Computed values

| Compound | Space group | Theory | Remark | Energy of formation [eV per atom] |
|---|---|---|---|---|
| tetragonal AgAlCu<sub>2</sub> | No. 99 | DFT (LDA) | doubtful: it includes the strain energy of another functional's geometry | -0.09 |
| BaAu3Si | P4/nmm | AM05 | doubtful: it includes the strain energy of another functional's geometry | -0.56 |